Calculated properties

C15 LuNi2; DFT-LDA; density of electronic states g(E) within roughly 0.2 eV on either side of the Fermi level 0.577 states/eV per atom
LiMgPdSn [F-43m]; DFT-LDA; density of electronic states g(E) within roughly 0.2 eV on either side of the Fermi level 0.260 states/eV per atom; mean Fermi velocity ⟨v_F⟩ 9.875 10⁵ m/s